SnS-structured monolayer GeTe, paraelectric phase, on the ferroelectric lattice; GGA-PBEsol (remark: not checked against measurements; the gap closes, so it's sensitive to the k-mesh); energy relative to the polar phase: 12.42 meV per 4-atom cell